DFT results

Q: What does PBE+D3(BJ) give for WMoSe$_2$S$_2$ (space group P$\bar{6}$m2, hexagonal) ((2+2) SL)?
A: The C13 is 12.17 GPa, the C33 is 68.06 GPa, the C44 is 23.05 GPa and the ν (Hill average) is 0.196.